Task: estimate the r2SCAN+rVV10 result for monoclinic MoBi2O6 in P21.
Answer: density 7.59 g/cm³, energy above competing phases 47 meV/atom and cohesive energy 4.86 eV/atom
Measurements on MoBi2O6 (koechlinite, Pca21) find a density of 8.281 g/cm³ (X-ray density).

Task: estimate the r2SCAN+rVV10 result for tetragonal Y2C2Te in I41/amd.
Answer: bulk modulus 84 GPa

Q: What does r²SCAN give for rhombohedral Ga6Fe12W7 in R-3m?
A: The net magnetic moment is 1.14 μB per atom.

Task: estimate the r²SCAN result for cubic Ru2NbTi in Fm-3m.
Answer: net magnetic moment 0.00 μB per atom

Q: What does HSEsol give for orthorhombic Sc2BaSe4 in Pnma?
A: The formation energy is -2.12 eV per atom.

Q: What does r²SCAN give for hexagonal Al3Pt2Er in P6/mmm (remark: 4f moments left out)?
A: The net magnetic moment is 0.00 μB per atom.

Task: estimate the r2SCAN+rVV10 result for trigonal TlP (thallium phosphide) in P-3m1.
Answer: density 8.06 g/cm³, energy above competing phases 93 meV/atom, cohesive energy 2.90 eV/atom and states at Fermi level 0.38 per eV per atom

Q: What does r²SCAN give for HfNbB2 in Cmcm?
A: The bulk modulus is 212 GPa.